DFT results

| Formula | Space group | Theory | Shear modulus [GPa] | Young's modulus [GPa] |
|---|---|---|---|---|
| CaIr | Pm-3m, cubic | r2SCAN meta-GGA | 36 | 95 |
| LuMg2 | Cmcm, orthorhombic | r2SCAN meta-GGA | 27 | 68 |
| Zr2TeO7 | P21/c | r2SCAN meta-GGA | 58 | 151 |
| Nb2RuPt | P4/mmm, tetragonal | r2SCAN meta-GGA | 93 | 248 |
| Ca6Cd2As2S5 | Cmmm, orthorhombic | r2SCAN meta-GGA | 31 | 77 |
| CsAgI2 | Pcca, orthorhombic | r2SCAN+rVV10 | 5 | 13 |
| Sc4AsSe4 | I4/m, tetragonal | r2SCAN meta-GGA | 46 | 112 |
| RaHgTe2 | I4/mcm, tetragonal | r2SCAN+rVV10 | 13 | 33 |
| TaPd10Cu4 | I4/m, tetragonal | r2SCAN meta-GGA | 60 | 162 |
| Hf3GaC2 | R-3m, rhombohedral | r2SCAN meta-GGA | 130 | 312 |
| Ho3Er3Ta4B20 | P6/mmm, hexagonal | r2SCAN+rVV10 | 224 | 507 |
| NaCa6MnW8O32 | P1, triclinic | r2SCAN+U+rVV10 | 33 | 86 |
| Mg3V2O8 | Cmce, orthorhombic | r2SCAN meta-GGA | 71 | 177 |
| In2VO5 | Pna2_1, orthorhombic | r2SCAN+U | 82 | 213 |
| Ba2Pd3Ag8Cd6 | R-3m, rhombohedral | r2SCAN meta-GGA | 23 | 61 |
| BaAlAsO | Cmcm, orthorhombic | r2SCAN meta-GGA | 46 | 110 |
| Ca2Ir5Ga2 | R-3m | r2SCAN meta-GGA | 78 | 203 |
| ThSi2-type BaGe2 | I41/amd | r2SCAN meta-GGA | 22 | 58 |
| Na6Ba3Zr26N39 | R3, rhombohedral | r2SCAN meta-GGA | 35 | 97 |
| α-V3S | - | r2SCAN meta-GGA | 104 | 267 |
| CuCd2InSe4 | I-42m | r2SCAN+rVV10 | 18 | 49 |
| ZrGeTe | P4/nmm | r2SCAN meta-GGA | 34 | 80 |
| Fe3Pt2Ga | Immm, orthorhombic | r2SCAN meta-GGA | 52 | 142 |
| Cs4NaSnWO3F9 | P2_1/m, monoclinic | r2SCAN meta-GGA | 13 | 33 |
| La7GaN4 | P4/mmm | r2SCAN meta-GGA | 46 | 116 |
| CdF2·2H2O | I-4m2, tetragonal | r2SCAN+D4 | 20 | 53 |
| Na3As | P6_3/mmc, hexagonal | r2SCAN+rVV10 | 16 | 40 |
| MgCoS2 | I-42d | r2SCAN meta-GGA | 25 | 67 |
| CuAlS2 | P-4m2 | r2SCAN+rVV10 | 37 | 98 |
| Ni12Pd4B | Cmcm | r2SCAN meta-GGA | 77 | 204 |
| Sc4ON3 | P4/mmm, tetragonal | r2SCAN meta-GGA | 161 | 384 |
| Li3PtAl | R3m, rhombohedral | r2SCAN meta-GGA | 27 | 69 |